According to r2SCAN ΔSCF on r2SCAN+rVV10 geometries, a Si atom (in ClH2Si; bonded to 2 H and Cl, and to O of the surface) of the adsorbed product of the step O-SiMe3* + SiH2Cl2 → O-SiH2Cl* + SiMe3Cl (earlier: SiMe3(NMe2) binds at O-H and loses NMe2 as HNMe2) on α-cristobalite SiO2(101) with 4.9 single silanols per nm² (coverage 0.61 per nm²) (remark: its lab check passed, but had no case like this; the product may have lower forms) has an E$_B$(Si 2p3/2) (adsorbate-free surface E$_{vac}$ = 0, calibrated to one experimental line) of 108.30 eV, a ΔE$_B$(Si 2p3/2) relative to the substrate line of -0.35 eV, an initial-state contribution to the Si 2p3/2 core-level shift relative to the substrate peak of -0.29 eV and a Si 2p3/2 core-level shift from the substrate line (final-state part only) of -0.06 eV.

According to r2SCAN ΔSCF on r2SCAN+rVV10 geometries, a surface Si atom (bonded to 3 Co and 2 Si, and to N and Sn of the adsorbate; 0.1 Å above the adsorbate-free surface's top heavy atom) beside reacted Sn(NMe2)4 (split into C6H18N3Sn (on Co and Si) and C2H6N (on Si)) on bare CoSi2(111), ending in a Si-Co-Si trilayer (coverage 0.91 per nm²) (remark: its lab check passed, but had no case like this; other products may be lower) has a BE(Si 2p3/2) relative to the Fermi edge with single-line experimental calibration of 99.50 eV, a ΔE$_B$(Si 2p3/2) relative to the substrate line of 0.12 eV, an initial-state contribution to the Si 2p3/2 core-level shift relative to the substrate peak of 0.15 eV and a Si 2p3/2 core-level shift from the substrate line (final-state part only) of -0.03 eV.

According to r2SCAN ΔSCF on r2SCAN+rVV10 geometries, a surface Si atom (bonded to 3 Si, and to Cl of the adsorbate; 0.3 Å below the adsorbate-free surface's top heavy atom; one of 4 alike) beside reacted SnCl4 (split into Cl2Sn (on Si) and 2 × Cl (on Si)) on clean Si(100)-p(2×2) with buckled dimers (coverage 0.85 per nm²) (remark: its lab check passed, but had no case like this; other products may be lower) has an E$_B$(Si 2p3/2) (adsorbate-free surface E$_{vac}$ = 0, calibrated to one experimental line) of 105.13 eV, a ΔE$_B$(Si 2p3/2) relative to the substrate line of 0.88 eV, an initial-state contribution to the Si 2p3/2 core-level shift relative to the substrate peak of 0.68 eV and a Si 2p3/2 core-level shift from the substrate line (final-state part only) of 0.20 eV.